r2SCAN predicts that Li2Sc2ZrS6 (C2/m, No. 12) has a nearest neighbours (Zr–S) of 2.56 Å, a nearest neighbours (Sc–S) of 2.57 Å and a nearest neighbours (Li–S) of 2.66 Å. r²SCAN+rVV10 gives Ag4CuSe4 (P1, No. 1) a nearest neighbours (Cu–Se) of 2.38 Å and a nearest neighbours (Ag–Se) of 2.51 Å. r2SCAN gives Y2AlSi3 (Fmmm) a nearest neighbours (Si–Si) of 2.35 Å, a nearest neighbours (Al–Si) of 2.39 Å and a nearest neighbours (Y–Si) of 3.07 Å. r²SCAN+rVV10 gives La2AsIBr (P3m1, No. 156) a nearest neighbours (La–As) of 3.02 Å, a nearest neighbours (La–Br) of 3.09 Å and a nearest neighbours (La–I) of 3.28 Å.